| Compound | Symmetry | System | expt. | Theory | Remark | Result |
|---|---|---|---|---|---|---|
| FePaO4 | I41/amd, No. 141 | - | - | r2SCAN | - | E_form -2.91 eV atom⁻¹ |
| Co3RhSi2 | Pmn21, No. 31 | - | - | r2SCAN | - | E_form -0.41 eV atom⁻¹ |
| Cu2GaGe | P-3m1, No. 164 | - | - | r2SCAN | - | average volume per atom 15.4 Å^3/atom |
| FeGa4 | Im-3m, No. 229 | - | - | r2SCAN | - | E_form -0.08 eV atom⁻¹ |
| Zn3As2 | R-3, No. 148 | - | Zn3As2 (phase not stated): density = 5.53 g/cm³ (300 K) | r2SCAN | - | ρ_calc 5.68 g/cm^3; energy relative to the most stable decomposition products 76 meV/atom; energy of cohesion 2.16 eV atom⁻¹ |
| Mn2Ru2RhSn | P-3m1, No. 164 | - | - | r2SCAN | - | incompressibility 194 GPa |
| Mn3Sc4In6Al11O36 | P321, No. 150 | - | - | r²SCAN, by a search for non-collinear orders | - | net moment μ_net with unconstrained spin directions 0.00 μB per formula unit |
| Ag3CdFe3F14 | R-3m, No. 166 | - | - | HSE06 | - | calculated smallest valence-to-conduction band separation at the same k-point 1.72 eV |
| CoFeF6 | P6/m, No. 175 | - | - | r²SCAN+U | - | E(trial's own order) − E(lowest order found, collinear or not) 9.9 meV per magnetic atom; non-collinear energy gain ΔE at fixed cell and atomic positions 10.4 meV per magnetic atom; angle between the nearest non-collinear spins 120 °; noncollinear (NCL) energy gain ΔE vs. the lowest collinear (CL) state 9.9 meV per magnetic atom; noncoplanar stabilization energy relative to the most stable coplanar or collinear spin configuration 0.0 meV per magnetic atom; ΔE = E(FM) − E(lowest order, noncollinear included) 146 meV per magnetic atom |
| SrCr4N4 (100) | I4/m, No. 87 | - | - | r2SCAN | - | WF 2.08 eV |
| Ni9Ge | P4/m, No. 83 | - | - | PBEsol | - | largest site-resolved magnetic moment 0.50 Bohr magnetons; magnetization 0.35 T; absolute spin polarisation at the Fermi level 67 %; magnetic energy difference ΔE = E_other − E_FM (lowest-energy other order) 7 meV per magnetic atom |
| Ba2Sr4PbBiON | Pmmm, No. 47 | - | - | r²SCAN+rVV10 | - | average volume per atom 29.6 Å^3/atom |
| HoCoFeCl7 | P-1, No. 2 | - | - | r²SCAN+U+rVV10 | - | ρ_calc 3.44 g/cm^3; energy relative to the most stable decomposition products 77 meV/atom |
| Ca2PtHgAs2 | Pmmn, No. 59 | - | - | r²SCAN+rVV10 | - | net spin moment 0.00 Bohr magnetons per atom |
| Ga2Nb3S6 | R32, No. 155 | - | - | r²SCAN+rVV10 | - | shear modulus 29 GPa; Young modulus 69 GPa |
| Ti5VN8 | F-43m, No. 216 | - | - | r2SCAN | - | incompressibility 249 GPa |
| Zr2FeSi2 | P4/mbm, No. 127 | - | - | r2SCAN | - | largest site-resolved magnetic moment 2.57 Bohr magnetons; magnetization 0.00 T; absolute spin polarisation at the Fermi level 0.00 %; magnetic energy difference ΔE = E_other − E_FM (lowest-energy other order) -52 meV per magnetic atom |
| CsCu3TiSe4 | P21/m, No. 11 | - | - | HSEsol | - | calculated energy gap 2.26 eV |
| YFe2Ge2 (102) | I4/mmm, No. 139 | - | - | r2SCAN | - | WF 3.81 eV |
| Cu2MoO3 | C2/m, No. 12 | - | - | r2SCAN | the magnetic order is undecided | largest site-resolved magnetic moment 0.54 Bohr magnetons; magnetization 0.17 T; absolute spin polarisation at the Fermi level 100 %; magnetic energy difference ΔE = E_other − E_FM (lowest-energy other order) 2 meV per magnetic atom |
| KGaTe2 | I-42d | - | - | HSE06 | - | calculated smallest valence-to-conduction band separation at the same k-point 2.20 eV; calculated E_gap with SO coupling 2.04 eV; ρ_calc 4.08 g/cm^3; energy relative to the most stable decomposition products 35 meV/atom |
| SrV3In5 | Ibca, No. 73 | - | - | r2SCAN | - | ρ_calc 6.57 g/cm^3; energy relative to the most stable decomposition products 47 meV/atom; energy of cohesion 3.30 eV atom⁻¹; N(E_F) 0.42 per eV per atom |
| HfNbMn4 | P63mc | (11-23) surface | - | PBEsol | - | γ_surf 3.16 J/m2 |
| Y2Cu2O5 | P21/m, No. 11 | - | - | r²SCAN+U | - | ρ_calc 5.14 g/cm^3; energy relative to the most stable decomposition products 65 meV/atom |